{"formula": "vanadium(IV) oxide", "sg": "I4/m", "case": "collinear AFM, moments changing sign from one (001) plane to the next", "experimental value": "VO2 (monoclinic, P21/c): density = 4.65 g/cm³ (X-ray density)", "xc": "PBE", "crystallographic density D_x [g/cc]": 3.735, "average distance from each atom to its closest neighbor [Å]": 1.828}